Simulation summary

Within LAK on r2SCAN geometries, an H atom (neighbours In at 1.80 Å (which has 5 O), In at 2.25 Å (5 O); nearest O at 2.46 and 2.77 Å) at an O vacancy holding two H (charge +2; as one H on metal and a hydroxyl; the missing O was bonded to 3 In; nearest metals In at 2.1 Å, In at 2.5 Å, Zn at 2.8 Å, In at 2.9 Å and Zn at 3.4 Å) in amorphous In-Ga-Zn-O (In:Ga:Zn = 4:2:3) (remark: such values missed their lab check, which had only other elements; a learned potential made the glass) is found to have a quadrupole coupling C_Q of ²H of 0.057 MHz and a field-gradient asymmetry η of 0.12.